Simulation summary

Compound & Symmetry & Case & Functional & Remark & Result \\
\hline
Rb$_{2}$LiVO$_{4}$ & Cmc2$_{1}$, No. 36 & $\mathrm{H_{i}}$ center & the study of a defect (r²SCAN, against HSE06's band edges) & - & mid-gap defect formation energy in the most favourable chemical-potential limit 1.21 eV \\
(110) BaAu$_{2}$Bi$_{2}$ surface & P2$_{1}$/m, No. 11 & - & r²SCAN & - & E$_{vac}$ − E$_{F}$ 3.47 eV \\
Hf4CN & I41md & interstitial He & r²SCAN & - & He binding energy (one added atom) -2.84 eV; ΔV$_{rel}$(He_i) 3.3 Å^3; change in the cell's net magnetic moment due to a single helium interstitial 0.00 Bohr magnetons \\
monoclinic Gd$_{2}$WO$_{6}$ & - & - & r²SCAN & the magnetic order is undecided & maximum local magnetic moment 6.85 Bohr magnetons; μ_0M_s 0.00 T; energetic preference for ferromagnetism over the lowest-lying alternative ordering -2 meV per magnetic atom \\
(21-33) Ti$_{2}$Nb$_{3}$Mo$_{4}$ surface & P-3m1, No. 164 & - & r²SCAN & - & specific surface energy 2.77 J/m² \\
Mg$_{31}$TlGe$_{16}$ & I-43m, No. 217 & - & B3LYP & - & magnetic moment 0.00 μ_B/atom \\
Ni$_{2}$Co$_{3}$O$_{8}$ & C2/m, No. 12 & - & r²SCAN & - & density ρ 5.85 g/cm³; formation energy ΔE$_{cp}$ relative to the most competing phases 27 meV per atom; cohesive energy (E$_{coh}$) 4.71 eV atom⁻¹; DOS at the Fermi level 0.19 per eV per atom \\
WCd$_{7}$Zn$_{8}$Si$_{16}$P$_{32}$ & I-4, No. 82 & - & HSE & - & calculated band gap E$_{g}$ 1.12 eV \\
CaMo$_{2}$O$_{7}$ & P2$_{1}$, No. 4 & $\mathrm{Ag_{Ca}}$ center & the study of a defect in HSE06 (with r²SCAN's lattice and size correction) & - & donor level below the CBM (HSE06) 4.43 eV; defect acceptor ionization energy E$_{A}$ − E$_{V}$ calculated with HSE06 2.31 eV; ionisation energy of the defect's deepest level with respect to the nearer band edge (HSE06) 2.31 eV \\
Ti3WC4 & R-3m & (01-18) surface & RPBE & on (01−18), next to C and Ti & activation barrier E$_{a}$ for dissociating gaseous N$_{2}$ on the surface, calculated with the RPBE functional 2.51 eV; RPBE transition-state energy for N$_{2}$ dissociation 2.512 eV \\
Hg2WO4 & C2/c & - & r²SCAN+rVV10 & - & bulk modulus B 71 GPa \\
(0001) Nd$_{3}$BiO$_{6}$ surface & R-3, No. 148 & - & r²SCAN & may be polar & specific surface energy 0.98 J/m² \\